DFT results

| compound | space group | system | theory | lowest zone-center optical phonon frequency (negative if imaginary) [cm^-1] |
|---|---|---|---|---|
| hafnium molybdenum nitride (HfMoN$_{2}$) | No. 123 | on the lattice of HfZrN2 | DFT-r2SCAN | -111.6 |
| Ba$_{2}$SbI | No. 123 | +2.4% biaxial strain in the (001) plane, other dimensions held | revPBE+D3(BJ) | 33.09 |
| γ-MoC | No. 187 | +0.5% uniaxial strain along [0001] | DFT (LDA) | 551.3 |
| tantalum vanadium silicide (TaVSi$_{2}$) | No. 166 | - | MACE-MPA-0 (machine-learned potential) | 149.2 |
| ordered GaP$_{0.5}$As$_{0.25}$Sb$_{0.25}$ | No. 38 | - | DFT-r2SCAN | 53.08 |
| calcite-type ZnCO$_{3}$ | - | -3.6% uniaxial strain along [0001], other dimensions held | PET-MAD-S 1.6 (machine-learned potential) | 145.4 |
| intermetallic Ti$_{2}$Ga | No. 194 | at 5 GPa | DFT (LDA) | 110.6 |
| intermetallic CuIn$_{2}$ | No. 164 | - | DFT-r2SCAN | 57.61 |